[r²SCAN and r²SCAN+rVV10] 2H epsilon-gallium selenide (remark: signs depend on the cell's orientation): 22 component of the linear electro-optic tensor r = 2.17 pm/V
[r²SCAN and r²SCAN+rVV10] CdBeTe2 [Pmc21] (remark: signs depend on the cell's orientation): 33 component of the linear electro-optic tensor r = -3.33 pm/V, 23 component of the linear electro-optic tensor r = 1.93 pm/V, 42 component of the linear electro-optic tensor r = 1.51 pm/V, 51 component of the linear electro-optic tensor r = 1.38 pm/V, 13 component of the linear electro-optic tensor r = 0.94 pm/V
[r²SCAN and r²SCAN+rVV10] Ba₆AsP₃ [R3] (remark: signs depend on the cell's orientation): 13 component of the linear electro-optic tensor r = 0.94 pm/V, 33 component of the linear electro-optic tensor r = 0.62 pm/V, 51 component of the linear electro-optic tensor r = 0.36 pm/V, 22 component of the linear electro-optic tensor r = 0.19 pm/V, 41 component of the linear electro-optic tensor r = -0.06 pm/V, 11 component of the linear electro-optic tensor r = -0.01 pm/V
[DFT (r2SCAN)] La₃Si₂O₇Cl₃ [P2₁] (remark: signs depend on the cell's orientation): 61 component of the linear electro-optic tensor r = 0.49 pm/V, 12 component of the linear electro-optic tensor r = 0.11 pm/V
[DFT (r2SCAN)] lithium barium orthosilicate [P6₃cm] (remark: signs depend on the cell's orientation): 33 component of the linear electro-optic tensor r = 1.30 pm/V, 51 component of the linear electro-optic tensor r = -0.97 pm/V, 13 component of the linear electro-optic tensor r = -0.93 pm/V
[DFT (r2SCAN)] Sr₃Lu₄O₉ [R3] (remark: signs depend on the cell's orientation): 33 component of the linear electro-optic tensor r = -2.54 pm/V, 11 component of the linear electro-optic tensor r = 1.83 pm/V, 13 component of the linear electro-optic tensor r = -0.57 pm/V, 51 component of the linear electro-optic tensor r = -0.26 pm/V, 22 component of the linear electro-optic tensor r = 0.17 pm/V, 41 component of the linear electro-optic tensor r = 0.08 pm/V
[DFT (r2SCAN)] SrAsO₃ [P1] (remark: signs depend on the cell's orientation): 43 component of the linear electro-optic tensor r = 0.54 pm/V, 33 component of the linear electro-optic tensor r = 0.53 pm/V, 22 component of the linear electro-optic tensor r = 0.51 pm/V, 23 component of the linear electro-optic tensor r = -0.34 pm/V, 51 component of the linear electro-optic tensor r = -0.26 pm/V, 31 component of the linear electro-optic tensor r = 0.26 pm/V
[DFT (r2SCAN)] Hg₃AsS₄Br [P6₃mc] (remark: signs depend on the cell's orientation): 33 component of the linear electro-optic tensor r = 4.41 pm/V, 51 component of the linear electro-optic tensor r = -2.76 pm/V, 13 component of the linear electro-optic tensor r = 0.54 pm/V
[DFT (r2SCAN)] Hg₂GeSiP₄ [I-4] (remark: signs depend on the cell's orientation): 63 component of the linear electro-optic tensor r = -5.40 pm/V, 41 component of the linear electro-optic tensor r = -4.57 pm/V, 51 component of the linear electro-optic tensor r = 0.37 pm/V, 13 component of the linear electro-optic tensor r = 0.26 pm/V
[r²SCAN and r²SCAN+rVV10] germanium monosulfide [Imm2] (remark: signs depend on the cell's orientation): 23 component of the linear electro-optic tensor r = 10.7 pm/V, 33 component of the linear electro-optic tensor r = -6.43 pm/V, 51 component of the linear electro-optic tensor r = -3.33 pm/V, 13 component of the linear electro-optic tensor r = -2.24 pm/V, 42 component of the linear electro-optic tensor r = 0.47 pm/V
[r²SCAN and r²SCAN+rVV10] ZnIn₂Te₂S₂ [P1] (remark: signs depend on the cell's orientation): 42 component of the linear electro-optic tensor r = 1.04 pm/V, 23 component of the linear electro-optic tensor r = 1.04 pm/V, 53 component of the linear electro-optic tensor r = 1.03 pm/V, 22 component of the linear electro-optic tensor r = 0.90 pm/V, 11 component of the linear electro-optic tensor r = 0.83 pm/V, 12 component of the linear electro-optic tensor r = -0.57 pm/V
[r²SCAN and r²SCAN+rVV10] KF·2H₂O [Pmc2₁] (remark: signs depend on the cell's orientation): 23 component of the linear electro-optic tensor r = 0.70 pm/V, 42 component of the linear electro-optic tensor r = 0.48 pm/V, 33 component of the linear electro-optic tensor r = -0.42 pm/V, 51 component of the linear electro-optic tensor r = -0.27 pm/V, 13 component of the linear electro-optic tensor r = -0.18 pm/V
[r²SCAN and r²SCAN+rVV10] Y₂Ag₂Te₃Se [Cm] (remark: signs depend on the cell's orientation): 33 component of the linear electro-optic tensor r = -3.04 pm/V, 11 component of the linear electro-optic tensor r = 2.52 pm/V, 51 component of the linear electro-optic tensor r = -1.14 pm/V, 53 component of the linear electro-optic tensor r = -0.88 pm/V, 31 component of the linear electro-optic tensor r = -0.84 pm/V, 23 component of the linear electro-optic tensor r = -0.78 pm/V
[r²SCAN and r²SCAN+rVV10] SiP₂S₆ [R3] (remark: signs depend on the cell's orientation): 22 component of the linear electro-optic tensor r = 1.60 pm/V, 33 component of the linear electro-optic tensor r = 1.34 pm/V, 41 component of the linear electro-optic tensor r = 0.34 pm/V, 51 component of the linear electro-optic tensor r = -0.09 pm/V, 13 component of the linear electro-optic tensor r = -0.04 pm/V, 11 component of the linear electro-optic tensor r = 0.02 pm/V
[DFT (r2SCAN)] BaLaZnNbO₆ [P1] (remark: signs depend on the cell's orientation): 33 component of the linear electro-optic tensor r = -8.99 pm/V, 62 component of the linear electro-optic tensor r = 5.19 pm/V, 61 component of the linear electro-optic tensor r = -4.97 pm/V, 51 component of the linear electro-optic tensor r = 4.94 pm/V, 22 component of the linear electro-optic tensor r = 4.60 pm/V, 43 component of the linear electro-optic tensor r = -3.22 pm/V
[DFT (r2SCAN)] AgCuAl₂O₄ [P-6m2] (remark: signs depend on the cell's orientation): 22 component of the linear electro-optic tensor r = -0.17 pm/V
[r²SCAN and r²SCAN+rVV10] Ag₂CdSiTe₃S [Cm] (remark: signs depend on the cell's orientation): 42 component of the linear electro-optic tensor r = -5.27 pm/V, 11 component of the linear electro-optic tensor r = 5.26 pm/V, 23 component of the linear electro-optic tensor r = -4.93 pm/V, 13 component of the linear electro-optic tensor r = 4.22 pm/V, 51 component of the linear electro-optic tensor r = 3.63 pm/V, 31 component of the linear electro-optic tensor r = 2.77 pm/V
[DFT (r2SCAN)] SrSnSi3O9 [P-6c2] (remark: signs depend on the cell's orientation): 22 component of the linear electro-optic tensor r = -0.85 pm/V
[DFT (r2SCAN)] MgCdS2 [Cm] (remark: signs depend on the cell's orientation): 21 component of the linear electro-optic tensor r = -0.82 pm/V, 51 component of the linear electro-optic tensor r = 0.73 pm/V, 33 component of the linear electro-optic tensor r = 0.69 pm/V, 13 component of the linear electro-optic tensor r = 0.60 pm/V
[r²SCAN and r²SCAN+rVV10] W₃Se₂S₄ [P-6m2] (remark: signs depend on the cell's orientation): 22 component of the linear electro-optic tensor r = -0.34 pm/V
[DFT (r2SCAN)] cesium neodymium tetraphosphate [P2₁] (remark: signs depend on the cell's orientation): 43 component of the linear electro-optic tensor r = -1.33 pm/V, 32 component of the linear electro-optic tensor r = -0.71 pm/V, 22 component of the linear electro-optic tensor r = 0.36 pm/V, 12 component of the linear electro-optic tensor r = 0.19 pm/V, 63 component of the linear electro-optic tensor r = -0.16 pm/V, 41 component of the linear electro-optic tensor r = -0.16 pm/V
[r²SCAN and r²SCAN+rVV10] 6H-cadmium iodide [P3m1] (remark: signs depend on the cell's orientation): 51 component of the linear electro-optic tensor r = 0.37 pm/V, 33 component of the linear electro-optic tensor r = 0.30 pm/V, 13 component of the linear electro-optic tensor r = 0.26 pm/V, 22 component of the linear electro-optic tensor r = 0.06 pm/V
[DFT (r2SCAN)] ZnGa₂TeS₃ [P1] (remark: signs depend on the cell's orientation): 63 component of the linear electro-optic tensor r = 3.36 pm/V, 41 component of the linear electro-optic tensor r = 3.35 pm/V, 52 component of the linear electro-optic tensor r = 3.29 pm/V, 11 component of the linear electro-optic tensor r = 1.82 pm/V, 53 component of the linear electro-optic tensor r = 1.40 pm/V, 31 component of the linear electro-optic tensor r = 1.07 pm/V
[DFT (r2SCAN)] yttrium formate [R3m] (remark: signs depend on the cell's orientation): 22 component of the linear electro-optic tensor r = -2.43 pm/V, 51 component of the linear electro-optic tensor r = -1.40 pm/V, 33 component of the linear electro-optic tensor r = 1.15 pm/V, 13 component of the linear electro-optic tensor r = -0.71 pm/V
[r²SCAN and r²SCAN+rVV10] MgCdSe2 [Cm] (remark: signs depend on the cell's orientation): 23 component of the linear electro-optic tensor r = -0.66 pm/V, 42 component of the linear electro-optic tensor r = -0.55 pm/V, 53 component of the linear electro-optic tensor r = 0.20 pm/V, 31 component of the linear electro-optic tensor r = 0.17 pm/V
[DFT (r2SCAN)] thallium nitrite [P3₁21] (remark: signs depend on the cell's orientation): 41 component of the linear electro-optic tensor r = -2.94 pm/V, 11 component of the linear electro-optic tensor r = 0.90 pm/V
[r²SCAN and r²SCAN+rVV10] In₂Te₂Se [I4₁md] (remark: signs depend on the cell's orientation): 33 component of the linear electro-optic tensor r = -2.60 pm/V, 13 component of the linear electro-optic tensor r = 1.79 pm/V, 51 component of the linear electro-optic tensor r = 0.33 pm/V
[r²SCAN and r²SCAN+rVV10] Mo₂SeS₃ [P3m1] (remark: signs depend on the cell's orientation): 33 component of the linear electro-optic tensor r = -2.75 pm/V, 51 component of the linear electro-optic tensor r = -0.16 pm/V, 22 component of the linear electro-optic tensor r = 0.10 pm/V, 13 component of the linear electro-optic tensor r = -0.08 pm/V
[DFT (r2SCAN)] Nb₃O₇F [Cm] (remark: signs depend on the cell's orientation): 33 component of the linear electro-optic tensor r = 7.02 pm/V, 51 component of the linear electro-optic tensor r = 4.58 pm/V, 13 component of the linear electro-optic tensor r = 2.29 pm/V, 42 component of the linear electro-optic tensor r = 1.34 pm/V, 23 component of the linear electro-optic tensor r = 0.86 pm/V, 11 component of the linear electro-optic tensor r = -0.30 pm/V
[r²SCAN and r²SCAN+rVV10] CsTmSiS₄ [P2₁2₁2₁] (remark: signs depend on the cell's orientation): 52 component of the linear electro-optic tensor r = 0.70 pm/V, 63 component of the linear electro-optic tensor r = 0.30 pm/V, 41 component of the linear electro-optic tensor r = 0.21 pm/V
[DFT (r2SCAN)] SrGa₂As₂O₇ [R32] (remark: signs depend on the cell's orientation): 11 component of the linear electro-optic tensor r = -1.86 pm/V, 41 component of the linear electro-optic tensor r = 0.16 pm/V
[DFT (r2SCAN)] KNaTeO₃·3H₂O [P31c] (remark: signs depend on the cell's orientation): 13 component of the linear electro-optic tensor r = 1.05 pm/V, 33 component of the linear electro-optic tensor r = 0.93 pm/V, 51 component of the linear electro-optic tensor r = 0.87 pm/V, 11 component of the linear electro-optic tensor r = -0.04 pm/V